DFT results

According to transition-state theory on RPBE//r²SCAN+rVV10, the reaction H* + H* → H2(g) (recombinative desorption) at two neighbouring top atoms (Si-H and Si-H) on H-covered 4H-SiC(0001) (0.98 nm² cell) (remark: r2SCAN+rVV10 missed its lab check on barriers; a spin crossing wasn't calculated) has a log10 of the rate constant of crossing the barrier in s⁻¹ (1100 °C) of 4.6, a log10 of the rate constant of crossing the barrier in s⁻¹ (1350 °C) of 6.3 and a log10 of the rate constant of crossing the barrier in s⁻¹ (1600 °C) of 7.5.
According to RPBE//rev-vdW-DF2, SiI2OC(CH3)(CHC(CH3)(O))* → SiIOC(CH3)(CHC(CH3)(O))* + I* on Ni/Si-terminated NiSi(111) (remark: not checked against measurements) has a reaction energy (each species adsorbed separately) of -0.46 eV.
At the rev-vdW-DF2 level, Al(CH3)2Cp adsorbed on Al/Ir-terminated IrAl(110) shows a shortest bond from adsorbate Al to surface Ir of 2.48 Å, a shortest bond from adsorbate Al to surface Al of 2.60 Å, a shortest bond from adsorbate C to surface Ir of 2.21 Å, a shortest bond from adsorbate C to surface Al of 2.35 Å, a longest Al-C bond length within the adsorbate of 2.39 Å and a longest C-C bond length within the adsorbate of 1.52 Å.
At the HSE06 level, Sn on Ge's site in zinc-blende SiGe [F-43m] (an ordered alloy, in its lowest form at each charge) (remark: the same atoms are lower as another defect; not checked against measurements) shows an isotropic principal value of the elastic dipole (positive if it expands the crystal) (charge 0) of 5.6 eV.
At the RPBE//rev-vdW-DF2 level, SiH2F_ad → SiHF_ad + H_ad on IrSi (011) (Si-terminated, axes b < a < c) (remark: no saddle, as the path falls straight to the products) shows an energy of the proposed path's top above the adsorbed reactant of 0.33 eV.
At the r2SCAN level, an O atom (neighbours In at 2.09 Å (which has 3 O), In at 2.20 Å (5 O), In at 2.27 Å (6 O), In at 2.31 Å (6 O); 3.32 Å from the defect) at an O vacancy (charge +1; the missing O was bonded to 3 In; nearest metals In at 1.7 Å, In at 2.1 Å, In at 2.7 Å, In at 3.0 Å and In at 3.5 Å) in amorphous 10:1:1 indium-gallium-zinc oxide (remark: a learned potential made the glass; the structure isn't a minimum in HSE06; this form is never the stable one in HSE06) shows a net s spin on the atom (in its PAW sphere) of 0.004 electrons and a net p spin on the atom (in its PAW sphere) of 0.059 electrons.
According to B2GP-PLYP-D3(BJ)//ωB97X-D3(BJ), the gas-phase dissociation RhCp(NCMe) → Rh(NCMe) + Cp (NCMe: acetonitrile) (remark: not checked against measurements) has a bond dissociation energy at 0 K of 3.19 eV.
At the r²SCAN on r²SCAN+rVV10 geometries level, one Kr atom in Si2N2O in the amorphous state (at one cell's lowest site, centred 2.68 Å from the nearest atom of the undisturbed glass, closest contact Kr to N 2.81 Å) (remark: not checked against measurements; a learned potential made the glass; bonds of the glass change; counted from a lower form of the glass) shows a solution energy (from the free gas, negative if bound) of 0.98 eV.